Task: estimate the r2SCAN+rVV10//rev-vdW-DF2 result for N2H4* → NH2NH* + H* on Ir(211) precovered with 1.8 CH2CHCH2/nm² (supercell area of 1.09 nm²) (remark: not checked against measurements).
Answer: reaction energy relative to isolated adsorbed species, without coadsorbate interactions -0.78 eV

Q: What does r2SCAN+rVV10 give for a C atom (bonded to H, 2 C and Co, and to Ru of the surface; one of 4 alike) of intact adsorbed CoCp2 on bare Ru(0001) slab (coverage 0.99 × 10¹⁴ cm⁻²) (remark: may be in another magnetic state)?
A: The internuclear distance of the carbon-hydrogen bond is 1.08 Å, the shortest C–C bond length is 1.46 Å, the maximum C–C bond length is 1.47 Å, the internuclear distance of the carbon-cobalt bond is 2.14 Å, the r(C_ads–Ru_surf) is 2.27 Å and the height h above the top non-H atom of the adsorbate-free slab is 2.2 Å.

Task: estimate the r2SCAN result for zirconium monocarbide (Fm-3m, no. 225) (sheared along [11-2] on (111), cell otherwise free to relax) (remark: past the first instability in r2SCAN).
Answer: true shear stress τ at γ = 38.5% 49.0 GPa, true shear stress τ at γ = 42% 49.8 GPa, true shear stress τ at γ = 45.5% 49.9 GPa, true shear stress τ at γ = 49% 49.0 GPa and true shear stress τ at γ = 52.5% 47.1 GPa

Q: What does r2SCAN+rVV10//rev-vdW-DF2 give for the surface reaction AlH(CH3)2* + RuF5* ⟶ AlH(CH3)2F* + RuF4* on the Al/Ru-terminated RuAl(110) slab (remark: the same calculation in rev-vdW-DF2 missed its lab check; close to its periodic image, so may depend on the cell's size; only an estimate, as no saddle converged; the slab's lower magnetic state isn't used)?
A: The E_act vs. separately adsorbed reactants is 0.85 eV.

Task: estimate the transition-state theory on HSE06-D3(BJ)//r2SCAN+rVV10 with a ωB97M-V cluster correction result for the reaction O-ZrI3* + H2O → O-ZrI2(OH)* + HI (co-reactant's ligand exchange; following O-H* + ZrI4 → O-ZrI3* + HI; the grafted Zr is bonded to one O and one OH of the surface) on α-cristobalite SiO2(101) with 4.9 single silanols per nm² (1.63 nm² cell) (remark: r2SCAN+rVV10 missed its lab check on barriers).
Answer: base-10 logarithm of the forward reaction rate (s⁻¹ per vacant site) for the gaseous reactant at 1 Torr and 200 °C 0.2, base-10 logarithm of the forward reaction rate (s⁻¹ per vacant site) for the gaseous reactant at 1 Torr and 300 °C 0.5, base-10 logarithm of the forward reaction rate (s⁻¹ per vacant site) for the gaseous reactant at 1 Torr and 400 °C 0.7, log_10 k(100 °C) for barrier crossing by the adsorbed reactant (k in s⁻¹) -3.0, log_10 k(200 °C) for barrier crossing by the adsorbed reactant (k in s⁻¹) 0.3 and log_10 k(300 °C) for barrier crossing by the adsorbed reactant (k in s⁻¹) 2.4

Task: estimate the r2SCAN+rVV10 on rev-vdW-DF2 geometries result for an ordered monolayer of the carboxylic acid C11H5F17O2 (R-COOH → RCOO* + ½ H2, R = 1H,1H,2H,2H-perfluorodecyl) on adsorbate-free Pd(111) surface (remark: this kind of calculation missed its lab check; r2SCAN+rVV10's magnetism here may be an artefact; at one density or more, without spin, though the layer may be magnetic).
Answer: coverage Γ of lowest E per molecule (tested at 2.54, 3.05 and 3.81) 3.05 molecules/nm²

Task: estimate the r2SCAN result for B substituting for Ru in amorphous Ru70Ta30 (arithmetic mean over sites) (remark: not checked against measurements; a learned potential made the glass).
Answer: E_sub with μ_B and μ_Ru set to the bulk elements -0.01 eV

Task: estimate the TASK on r2SCAN geometries result for rutile GeO2 (P42/mnm) doped with Sb on 2.08% of the Ge sites (7.5×10²⁰ cm⁻³) (periodic charge-neutral doping, pristine r2SCAN lattice constants, SOC not included) (remark: the same calculation in HSE06 missed its lab check).
Answer: calculated Δ(EC − EV) of the pristine host with the same density n of jellium-compensated electrons -0.006 eV, shift of the absorption edge to higher energy in the dopant-free host with the same number of extra electrons in jellium 0.987 eV, electron effective mass from the plasma frequency (undoped host in jellium, same n) 0.427 m_0 and unscreened plasma frequency of the undoped host with the same number of electrons in a jellium background 1.55 eV

Task: estimate the r2SCAN-D4//rev-vdW-DF2 result for solid C9H18N3O6Sb (SMILES CN(C)C(=O)[O][Sb]([O]C(=O)N(C)C)[O]C(=O)N(C)C) (molecular crystal, space group P21/c, 4 formula units per primitive cell) (remark: the same calculation in rev-vdW-DF2 missed its lab check on differences between like compounds; melting and decomposition are ignored).
Answer: base-10 logarithm of the vapor pressure in Pa at 25 °C -5.1, base-10 logarithm of the vapor pressure in Pa at 125 °C 0.8, base-10 logarithm of the vapor pressure in Pa at 175 °C 2.8, base-10 logarithm of the vapor pressure in Pa at 225 °C 4.3 and temperature giving 1 Torr saturation vapor pressure over the solid 430 K

Task: estimate the r2SCAN on HSE06 geometries result for the titanium–arsenic complex (Ti(Si)–As(Si)) in 4H-carborundum (P6_3mc, no. 186) (4H polytype, charge 0, spin 1/2, on the hexagonal site of Si and the quasi-cubic site of Si, about Cs symmetry, nucleus: Ti with 4 C at 2.01 to 2.13 Å, part of the defect and with the most spin) (remark: transition-metal guests' couplings missed their lab check; much of the isotropic part may be the PAW potential's error; the orbital term is left out, and may be large; in a test radical the isotropic part was over 25% off the all-electron value).
Answer: ⁴⁷Ti Fermi contact term a_iso 12.6 MHz

Task: estimate the RPBE on rescaled rev-vdW-DF2 geometries result for the Si-terminated ZrSi2(021) surface with one Si atom at 0.4 Å depth replaced by Sn (axis convention c < a < b) (remark: the same calculation in rev-vdW-DF2 missed its lab check on pure metals).
Answer: substitution energy referenced to solid α-Sn and solid Si -0.32 eV

Q: What does B3LYP-D4/C-PCM give for the aqueous cleavage of the Y-O bond of Y(OH)2(H2O)-OSi(OH)3 (a cluster model of a silicate of Y) by H3PO4 (3 further explicit waters, etchant at 1 mol/L, a path on which the metal first binds the new group) (remark: this method missed its lab check; the metal has fewer neighbors than in many solids, so may react far more easily than its film; the metal may hold too few waters; ωB97M-V's barriers on metals are below measured ones; forms with a further bridge, which can be much lower, were left out)?
A: The Gibbs free energy increase at 25 °C between the two points that define the ωB97M-V barrier is 38.8 kJ mol⁻¹.

Q: What does PBEsol ΔSCF on r2SCAN+rVV10 geometries give for a surface Hf atom (bonded to 5 O and H, and to C of the adsorbate; 0.8 Å below the adsorbate-free surface's top heavy atom) beside intact adsorbed GaMe3 on bare (001) surface of monoclinic HfO2 (coverage 0.95 × 10¹⁴ cm⁻²) (remark: its lab check passed, but had no case like this; the surface is metastable, as it has a lower form; less sure for a transition metal in a compound)?
A: The Hf 4f7/2 core-level shift with respect to the substrate line is 0.03 eV.

Q: What does HSE06 on r2SCAN geometries give for an O atom (bonded to 2 In and 2 Zn; 3.86 Å from the defect) at interstitial H (charge +1; as a hydroxyl; nearest metals Zn at 2.4 Å, Zn at 2.4 Å, Zn at 2.5 Å, Zn at 2.6 Å and In at 2.6 Å) in amorphous In-Zn mixed oxide with a molar In-to-Zn ratio of 1:2 (remark: such values missed their lab check; a learned potential made the glass)?
A: The ¹⁷O C_Q is 2.55 MHz.

Task: estimate the HSE06 result for a Ga dangling bond (backed by three N) near the interface of SiO2 on the polar faces of Al0.25Ga0.75N (0.6 Å into the Al0.25Ga0.75N from interface 1, the metal face, (0001), of Al0.25Ga0.75N against SiO2, total charge 0, reaction: among the atoms of Ga• + HF, a step that breaks F-H and forms Al-F and O-H) (remark: one path at one site in one model; an end point may not be fully relaxed; the start is hardly a minimum; the path dips below its end; not checked against measurements).
Answer: energy of reaction (final minus initial state) -1.03 eV

Task: estimate the HSE06 result for Ni on Al's site in wurtzite AlN (P63mc) (charge -2, spin 1/2, about Cs symmetry, nucleus: Al with 4 N at 1.83 to 1.91 Å, 3.1 Å from the atom with the most spin, mean of 2 alike) (remark: the isotropic part lacks core polarization).
Answer: principal ²⁷Al hyperfine coupling of smallest magnitude 2.59 MHz, ²⁷Al principal hyperfine constant Aii (middle in magnitude) 3.61 MHz and principal ²⁷Al hyperfine coupling of largest magnitude 4.75 MHz

Q: What does r2SCAN ΔSCF on HSE06 geometries give for a Si atom (bonded to 2 N at 1.76 to 1.77 Å and 2 Si at 2.41 to 2.48 Å; 1.8 Å from the defect's centre; 4.5 Å into the amorphous Si3N4 from the interface at the Ga face (0001) of GaN) at an N vacancy (charge -1; 5.1 Å into the amorphous Si3N4 from the interface at the Ga face (0001) of GaN) in a stack of GaN capped with Si3N4 on its polar surfaces (remark: atoms' shifts narrowly missed their lab check; one small model of the interface; includes a wider rearrangement of the stack; atoms move off their sites; a lower structure may be missing; the frozen core made Si's shifts 12% too large in test molecules)?
A: The Si 2p BE shift vs. the same atom without the defect is -1.69 eV.

Q: What does LAK on r2SCAN geometries give for an O atom (of a hydroxyl; neighbours Zn at 2.06 Å (which has 4 O), Zn at 2.18 Å (4 O), In at 2.35 Å (6 O); H at 0.969 Å; 0.97 Å from the defect) at an O vacancy holding two H (charge +2; as one H on metal and a hydroxyl; the missing O was bonded to 3 In and 1 Zn; nearest metals In at 2.1 Å, In at 2.3 Å, Zn at 2.3 Å, In at 2.6 Å and Ga at 3.3 Å) in non-crystalline In–Ga–Zn oxide with [In]:[Ga]:[Zn] = 4:1:1 (remark: such values missed their lab check; a learned potential made the glass)?
A: The ¹⁷O C_Q is -6.41 MHz and the EFG tensor asymmetry is 0.06.

Task: estimate the HSE06 on r2SCAN geometries result for an extra Co atom in ordinary-density amorphous SiO2 built by bond switching (in charge state +1, EF = (E_VBM + E_CBM)/2, averaged over the most favourable site per cell) (remark: not checked against measurements; the glass is a bond-switching model).
Answer: E_sol (ref. free Co atom) -1.86 eV

Task: estimate the r2SCAN result for the oxygen–oxygen complex (O(i)–O(i)) in zincblende SiGe (an ordered alloy, charge 0, Cs symmetry, local vibrational mode: the 5th highest of 7, mostly of atoms other than the defect's O and O).
Answer: harmonic isotopic frequency shift on replacing ¹⁶O with ¹⁸O at both O sites of the defect -0.6 cm⁻¹ and ²⁸Si→³⁰Si isotope shift of the harmonic frequency for one Si atom 1.61 Å from the defect's O -11.8 cm⁻¹

Q: What does r2SCAN give for layered hexagonal GaN doped with 33.3 cat% Lu, held flat (in-plane lattice fixed to that of wurtzite (0001) at 0% biaxial strain, one Ga32Lu16N48 special quasirandom structure) (remark: not checked against measurements)?
A: The cell length a is 3.365 Å and the unit-cell dimension along the c axis is 5.077 Å.

Task: estimate the rev-vdW-DF2 result for the reaction AlH3(N(CH3)3)* → AlH2(N(CH3)3)* + H* on Al-terminated γ-TiAl(110) precovered with 8.8 CH3 per nm² (supercell area of 1.37 nm²) (remark: the surface itself rearranges; counts from the reactant's rearranged layer; the search may have missed a lower arrangement of the layer; may include a further rebuilding of the surface; the layer is metastable).
Answer: d(Al–H) at the transition state for the bond being cleaved 2.71 Å, rigid-slab imaginary frequency at the first-order saddle point, given as a positive number 245 cm⁻¹, net atomic Bader charges summed over the adsorbate in the transition state -1.27 e and ZPE(TS) − ZPE(reactant state) -0.05 eV

Q: What does HSE06 (partly with r2SCAN force constants) + T-matrix and Boltzmann transport give for phosphorus at the oxygen position (P(O)) in cubic indium sesquioxide (q = +3, P relaxed off-site to a vacancy–interstitial-like geometry, no electron–phonon scattering, defect density 1e20 cm⁻³) (remark: the same calculation in r2SCAN missed its lab check on dopants that give free carriers)?
A: The mean phonon-defect scattering rate τ⁻¹ at 0.5 THz from the mass perturbation VM alone is 0.00025 ns⁻¹, the mean phonon-defect scattering rate τ⁻¹ at 1 THz from the mass perturbation VM alone is 0.0038 ns⁻¹, the mean phonon-defect scattering rate τ⁻¹ at 1.5 THz from the mass perturbation VM alone is 0.019 ns⁻¹, the mean phonon-defect scattering rate τ⁻¹ at 2 THz from the mass perturbation VM alone is 0.059 ns⁻¹, the mean phonon-defect scattering rate τ⁻¹ at 3 THz from the mass perturbation VM alone is 0.23 ns⁻¹ and the mean phonon-defect scattering rate τ⁻¹ at 4 THz from the mass perturbation VM alone is 0.29 ns⁻¹.

Q: What does rev-vdW-DF2 give for the N adatom on the Si-terminated IrSi(011) surface (axes b < a < c, the most weakly bound atom of an adsorbed layer of 5.1 N atoms/nm² (4 per cell), with the others left on the surface, most stable site) (remark: the layer reconstructs the surface, and other reconstructions may be lower; metastable, as a structure with two adatoms bonded lies lower)?
A: The largest N-induced displacement of a host atom (all N atoms in the cell combined) is 1.38 Å and the N-induced host strain energy (supercell total for all N atoms) is 4.04 eV.